Simulation summary

Within DFT-HSE06, NaAuI6 in P-1 is found to have a unit-cell parameter a of 4.827 Å, a cell parameter along the b axis of 7.674 Å, a lattice parameter c of 10.56 Å, a ρ of 4.251 g/cm³ and an average nearest-neighbour interatomic distance of 2.738 Å.